DFT results

Within HISS, Ta2W5 intermetallic [I4/mmm] is found to have a calculated band gap Eg of 0.00 eV.
Within r2SCAN+SOC, BaGa intermetallic [Cmcm] is found to have a calculated band gap Eg of 0.00 eV.
Within mBEEF, Sn3Si4C3 [R3m] is found to have a calculated band gap Eg of 0.00 eV.
VMoSe3Te [P3m1] was studied in PBEsol+DMFT, where its calculated band gap Eg equals 0.00 eV.
Within HSEsol, Ge2SnN4 [R3m] is found to have a calculated band gap Eg of 2.23 eV.
Within HSE06, CuGa3As2Se2 [P-4m2] (pressure: 4.5 GPa) is found to have a calculated band gap Eg of 1.24 eV.
B3N2As [I-4m2] was studied in SCAN, where its calculated band gap Eg equals 1.13 eV.
As measured, unstrained CoAl (Pm-3m) has a band gap of 0 eV (metallic, no gap). Within HSEsol, B2 cobalt aluminide [Pm-3m] (shear strain of +3% between the [001] and [110] directions) is found to have a calculated band gap Eg of 0.00 eV.
Ca2Mg3Pd2 intermetallic [C2/m] was studied in HISS, where its calculated band gap Eg equals 0.00 eV.
When unstrained Sb2Te3 (phase not stated) is measured, the band gap is 0.3 eV (thermal gap, slowly crystallized samples; zero gap also reported). Sb2Te3 [I41md] (on the lattice of In2Te3) was studied in HSE06, where its calculated band gap Eg equals 0.41 eV.
KRhSe2 (potassium rhodium selenide) [R3m] (ε_biax = +3% in the (0001) plane) was studied in HSE06, where its calculated band gap Eg equals 1.56 eV.
Within r2SCAN, NbMo2Rh intermetallic [Ama2] is found to have a calculated band gap Eg of 0.00 eV.
AlBAs2 [P-4m2] (+1.5% biaxial strain in (001), no Poisson relaxation) was studied in RS-DDH, where its calculated band gap Eg equals 1.19 eV.
WMo8 intermetallic [I4/mmm] (ε_biax = +2.4% in the (100) plane) was studied in HSE06, where its calculated band gap Eg equals 0.00 eV.
Within r2SCAN, KAgSnF6 (potassium silver tin fluoride) [P312] is found to have a calculated band gap Eg of 2.98 eV.
chromium tetraboride [Immm] (ε_biax = -1.6% in the (001) plane) was studied in vdW-DF3-opt1, where its calculated band gap Eg equals 0.00 eV.